Computed values

When Pd3Mg2Sb (space group No. 12) is calculated with GAM, the average volume per atom is 17.2 A^3/atom.
When Cs2Se (space group No. 43) is calculated with PET-OMAD-S (machine-learned potential), the average volume per atom is 45.5 A^3/atom.
When SnW6V2 (space group No. 71) is calculated with PBEsol, the average volume per atom is 15.6 A^3/atom.
When CaLa2BSn (space group No. 12) is calculated with r²SCAN, the average volume per atom is 29.0 A^3/atom.
We ran LDA on Sr2Ag2Zn (space group C2/m) and found that its average volume per atom is 24.7 A^3/atom.
When MoReVO8 (space group No. 156) is calculated with rev-vdW-DF2, the average volume per atom is 15.1 A^3/atom.
When Co4CN (space group No. 43) is calculated with PBEsol, the average volume per atom is 8.8 A^3/atom.
When SnAuPdSb (space group No. 156) is calculated with N12, the average volume per atom is 21.4 A^3/atom.